{"compound": "hydrogenated amorphous silicon carbonitride (SiCN:H) with 39% H (modelled as Si36N22C28H54)", "system": "reaction Si-CH3 + HBr → Si-Br + CH4 of one molecule with one Si-CH3 bond, at one 1.87 Å bond picked for a low transition state, with the attacked Si bonded to 1 N and 3 C, and the leaving C to 3 H and 1 Si at angles of 111°, 111° and 112° to the bond", "method": "PBE0-D3(BJ) on r2SCAN+rVV10 geometries", "remark": "not checked against measurements; the glass is a bond-switching model", "energy of the unreacted molecule adjacent to the bond vs. the isolated molecule and guest-free glass [eV]": -0.30}
{"compound": "porous OSG (SiCOH) with CH3/Si = 2/3 (Si₂₇C₁₈O₄₅H₅₄ cell)", "system": "reaction Si-O + H2O → Si-OH + H-O of one molecule with one Si-O bond, representative scissile bond of 1.62 Å, attacked Si center bearing 3 O and 1 C, departing O 2-fold coordinated by Si with a bond angle of 141°", "method": "rev-vdW-DF2 on r2SCAN+rVV10 geometries", "remark": "not checked against measurements; the glass is a bond-switching model", "energy of the unreacted molecule adjacent to the bond vs. the isolated molecule and guest-free glass [eV]": -0.33}